Calculated properties

Crystal; Space group; System; Theory; Remark; Result; measured
Co; Im-3m; -; LDA; -; net spin moment 1.79 Bohr magnetons per atom; saturation moment per atom 1.41 μB (bcc)
HfSTe; -; isolated sheet; PBE; doubtful; VBM depth below vacuum 4.73 eV; -
ZrSiC2; P3m1; neutral C vacancy (next to 4 Zr), 32-atom cell, from the pure elements; PBE; -; formation enthalpy 1.37 eV; -
K4IBr2Cl; I4/mmm; -; r2SCAN; -; heat of formation -1.97 eV per atom; -
HfTa2Nb3N6; Pm; neutral Nb vacancy (site 1 of 3), 24-atom cell, from the pure elements; r2SCAN; -; formation enthalpy 1.66 eV; -
SnBeS2; Cm; isolated sheet, 3L; LDA; doubtful; VBM depth below vacuum 6.21 eV; -
LiAg3; P63/mmc; Cu substituting for Li, 25% Cu; r2SCAN; doubtful; density of states within about 0.4 eV of the Fermi energy 0.271 states/eV per atom; -
VSe2; P-3m1; -; r2SCAN+D3(BJ); -; mean atomic volume 19.7 Å3/atom; -
HfO2; P42/nmc; (100) surface, 8.9 Å film; rev-vdW-DF2; -; VBM depth below vacuum 5.38 eV; -
Mg2Zn2S3Se; P3m1; Sb_Se, biaxially strained by +1.6% in the ordered crystal's own (0001) plane, 1 out of 4; HSE06; -; calculated energy separation between the highest filled and lowest empty states 0.000 eV; -
SnPt2S6; -; Br_S (next to 1 Pt and 2 Sn) in a sheet, 1/18 substitution; PBEsol; -; VBM depth below vacuum 5.04 eV; -
Co2Cu; P-3m1; -; MACE-MPA-0 (machine-learned potential); -; bulk elastic modulus 176 GPa; -